Computed values

With DFT-r2SCAN, we obtain for tetragonal NiPd4Zn in P4/mmm a nickel 3d density of states at the Fermi energy per eV per nickel atom of 1.07, a palladium 4d density of states at the Fermi energy per eV per palladium atom of 0.39 and a zinc 3d density of states at the Fermi energy per eV per zinc atom of 0.007.
With r2SCAN+rVV10, we obtain for monoclinic CoTaSe2 in P21/c a cobalt 3d density of states at the Fermi energy per eV per cobalt atom of 0.14, a tantalum 5d density of states at the Fermi energy per eV per tantalum atom of 0.18 and a selenium 4p density of states at the Fermi energy per eV per selenium atom of 0.031.